Simulation summary

CoSi2(111) without adsorbates, its outer trilayer consisting of one Co plane between two Si planes, surface Si atom (bonded to 3 Co and 2 Si, and to N of the adsorbate; level with the adsorbate-free surface's top heavy atom) beside reacted trisilylamine (split into H7NSi3 (on Co and Si), H (on Co) and H (on Co and Si)), adsorbate coverage of 0.91 per nm²; r2SCAN+rVV10 (remark: other products may be lower); min. Si-Co bond distance: 2.23 Å; longest Si-Co bond distance: 2.28 Å; d_Si-Si: 2.56 Å; Si(surface)-N(adsorbate) bond distance: 1.89 Å